Calculated properties

rutile-phase TiO2 ((100) film strained 50% of the way to the lattice of RhO2, space group Pnn2, the ideal rutile cell's axes, single domain at 0 K and fixed strain) was studied in r2SCAN+rVV10 with PBEsol's Born charges and ε∞ (remark: this method missed its lab check; functionals disagree on whether it's polar; the cell is polar, so this may be a frozen ferroelectric's response; undoped rutile TiO2 comes out much too soft), where its permittivity between fields of ±1 MV/cm (normal to the film) equals 292, its polarization induced by 1 MV/cm (normal to the film) equals 25.76 μC/cm² and its energy density stored at 1 MV/cm (normal to the film) equals 10.06 J/cm³.
Within DFT-PBEsol, rutile TiO2 with 2 Al for Ti and 1 O vacancy in 8 formula units (lowest arrangement found, (001) film at 0% biaxial strain, space group Cm, the ideal rutile cell's axes a ≤ b, single domain at 0 K and fixed strain) (remark: the same calculation in r2SCAN+rVV10 missed its lab check; undoped rutile TiO2 comes out much too soft) is found to have a permittivity between fields of ±1 MV/cm (normal to the film) of 75.8, a polarization induced by 1 MV/cm (normal to the film, in the stiffer sense) of 6.20 μC/cm² and an energy density stored at 1 MV/cm (normal to the film, in the stiffer sense) of 2.96 J/cm³.
perovskite SrHfO3 with 1 Y substituting for Hf and 1 H interstitial per 8 formula units (lowest arrangement found, stress-free, space group P1, pseudocubic axes a ≤ b ≤ c, single domain at 0 K and fixed strain) was studied in DFT (LDA) (remark: not checked against measurements), where its permittivity between fields of ±1 MV/cm (along c) equals 29.4, its polarization induced by 1 MV/cm (along c, in the stiffer sense) equals 2.48 μC/cm², its energy density stored at 1 MV/cm (along c, in the stiffer sense) equals 1.24 J/cm³, its polarization induced by 1 MV/cm (along c, in the softer sense) equals 2.55 μC/cm² and its energy density stored at 1 MV/cm (along c, in the softer sense) equals 1.28 J/cm³.
Within DFT-PBEsol, (La, F) co-doped anatase TiO2 (1 La_Ti + 1 F_O in 16 f.u.) (lowest arrangement found, stress-free, space group Pm, the ideal anatase cell's axes a ≤ b, single domain at 0 K and fixed strain) (remark: the same calculation in r2SCAN+rVV10 missed its lab check; the cell is polar, so this may be a frozen ferroelectric's response) is found to have a permittivity between fields of ±1 MV/cm (along a) of 55.4, a polarization induced by 1 MV/cm (along a) of 4.81 μC/cm² and an energy density stored at 1 MV/cm (along a) of 2.38 J/cm³.